DFT results

* ScSb5Se3Te6 (space group Cm), two-dimensional crystal, 2L: rVV10 (remark: doubtful) ionization potential 5.32 eV
* magnesium scandium manganese sulfide Mg2Sc2MnS6, (110)-cut slab, around 10 Å in thickness, indices relative to the ordered structure's axes, outermost S exchanged for O: r2SCAN ionization potential 4.21 eV
* beryllium zinc sulfide BeZn4S5 (space group R3m), (11-20) face, slab thickness = 5.6 Å: HISS ionization potential 7.17 eV
* copper cobalt sulfide CuCoS2 (space group R-3m), (11-20) face, slab thickness = 11.6 Å: r2SCAN+rVV10 ionization potential 5.64 eV
* MgZn2O3 (space group C2221), (110) surface, 8.6 Å film: SOGGA ionization potential 5.98 eV
* Li2TlAsI6, (11-20)-cut slab, around 11 Å in thickness, indices relative to the ordered structure's axes, outermost I exchanged for Br: r2SCAN (remark: doubtful: a label or description may not fit the structure that was computed) ionization potential 6.33 eV
* strontium hafnium phosphide SrHfP2 (space group R3m), (11-20) face, slab thickness = 7.6 Å: PBEsol ionization potential 3.53 eV
* yttrium gallium iodide YGaI4 (space group C2/m), two-dimensional crystal, 2L: HISS ionization potential 5.90 eV